First-principles data

HSE06 on r2SCAN geometries predicts that a Zn atom (bonded to 4 O at 1.91 to 2.23 Å) in amorphous Ga-Zn mixed oxide with a molar Ga-to-Zn ratio of 1:5 (defect-free, quenched sample 4) (remark: such values missed their lab check; a learned potential made the glass) has a quadrupole coupling C_Q of ⁶⁷Zn of 29.7 MHz.
LAK on r2SCAN geometries predicts that a Zn atom (bonded to 4 O; 2.57 Å from the defect) at interstitial H (charge -1; as a hydroxyl; nearest metals Zn at 2.4 Å, Zn at 2.4 Å, Zn at 2.5 Å, Zn at 2.6 Å and Zn at 2.6 Å) in amorphous In-Zn oxide (In:Zn = 1:5) (remark: such values missed their lab check; a learned potential made the glass; it may ionize in a larger cell; metals trap two of the electrons, and in HSE06 such forms are almost never as stable as charge +1; includes a lasting rearrangement of the glass) has a quadrupole coupling C_Q of ⁶⁷Zn of 21.0 MHz.